DFT results

When a film, in (10-10) orientation, of RhSb2Sr6 (film thickness ~8 Å, plane indexed on the ordered lattice, Ca replacing the outermost Sr atoms) is calculated with HSE06, the electronic DOS in a window of about ±0.2 eV centered on the Fermi energy is 0.433 states/eV per atom.

When a 2D sheet of 1T-tantalum carbosulfide (P-3m1) (thickness 1 layer) is calculated with HSE12, the electronic DOS in a window of about ±0.2 eV centered on the Fermi energy is 0.191 states/eV per atom.

We ran vdW-DF-C09 on a film, in (001) orientation, of Co3Ru2 (roughly 13 Å in thickness, a {110} face of the cubic parent, outermost ruthenium substituted with palladium) and found that its electronic DOS in a window of about ±0.2 eV centered on the Fermi energy is 1.254 states/eV per atom, its spin polarisation in the vicinity of the Fermi level is -46.43 % and its maximum atom-resolved spin moment is 1.838 μB.

We ran HSE06 on Ag3CoCu2 (C2/m) and found that its electronic DOS in a window of about ±0.2 eV centered on the Fermi energy is 0.244 states/eV per atom, its spin polarisation in the vicinity of the Fermi level is -5.92 % and its maximum atom-resolved spin moment is 2.011 μB.

We ran r2SCAN on a film, in (010) orientation, of Ca3N6YZr2 (film thickness ca. 10 Å, Miller–Bravais indices {11-20} in the hexagonal parent, Mg substitution at the outermost Ca positions) and found that its electronic DOS in a window of about ±0.2 eV centered on the Fermi energy is 0.639 states/eV per atom.

We ran PBEsol on the (100) surface of RbO8 (C2/m) (14.0 Å film) and found that its electronic DOS in a window of about ±0.2 eV centered on the Fermi energy is 0.418 states/eV per atom.

We ran HISS on D019 SnTi3(10-11) (P6_3/mmc) (d_slab = 6.9 Å) and found that its electronic DOS in a window of about ±0.2 eV centered on the Fermi energy is 0.611 states/eV per atom.

When chromium monogermanide (P6/mmm) is calculated with r2SCAN+SOC, the electronic DOS in a window of about ±0.2 eV centered on the Fermi energy is 0.727 states/eV per atom.

When Ba2Bi4Mg2Sc(0 0 1) (C2/m) (d_slab = 21.6 Å) is calculated with r2SCAN+SOC, the electronic DOS in a window of about ±0.2 eV centered on the Fermi energy is 0.227 states/eV per atom.

When the (110) surface of BaIrIn2 (Cmcm) (12.3 Å film) is calculated with r2SCAN+D3(BJ)-ATM (remark: doubtful), the electronic DOS in a window of about ±0.2 eV centered on the Fermi energy is 0.680 states/eV per atom.

When Nb5Se4 (I4/m) is calculated with PBEsol, the electronic DOS in a window of about ±0.2 eV centered on the Fermi energy is 0.534 states/eV per atom.

We ran HSE06 on CaPZr(1 0 0) (P4/nmm) (d_slab = 6.2 Å) and found that its electronic DOS in a window of about ±0.2 eV centered on the Fermi energy is 0.536 states/eV per atom.

We ran r2SCAN on GaPt4Sc5(1 1 0) (P4/mmm) (d_slab = 9.3 Å) and found that its electronic DOS in a window of about ±0.2 eV centered on the Fermi energy is 0.436 states/eV per atom.

We ran r2SCAN on AsClCu2(11-20) (P3m1) (d_slab = 8.3 Å) (remark: doubtful) and found that its electronic DOS in a window of about ±0.2 eV centered on the Fermi energy is 0.465 states/eV per atom.

We ran PBEsol on AlRu4Ta2Ti (P4/mmm) and found that its electronic DOS in a window of about ±0.2 eV centered on the Fermi energy is 0.526 states/eV per atom, its GH is 108.4 GPa, its Young's modulus (Voigt–Reuss–Hill average) is 283.7 GPa, its C11 is 373.6 GPa, its C12 is 180.9 GPa and its C13 is 174.7 GPa.

When Ni3Pt2Sn4(11-20) (P3m1) (d_slab = 6.2 Å) is calculated with r2SCAN, the electronic DOS in a window of about ±0.2 eV centered on the Fermi energy is 0.519 states/eV per atom.